DFT results

Y4Co3Cu (Pmm2, no. 25) by r2SCAN -> root-mean-square Fermi velocity 1.89 10⁵ m/s, plasma frequency along a 1.43 eV, plasma frequency along b 1.48 eV, plasma frequency along c 1.76 eV
Chevrel-phase Mo3Te4 by r2SCAN -> root-mean-square Fermi velocity 1.89 10⁵ m/s, plasma frequency along a 1.09 eV, plasma frequency along b 1.09 eV, plasma frequency along c 0.67 eV